Simulation summary

compound & space group & system & method & surface energy [J/m²] \\
\hline
Ni7RhSi16(331) slab & Fm-3m, #225 & without spin polarization & r2SCAN meta-GGA & 1.3 \\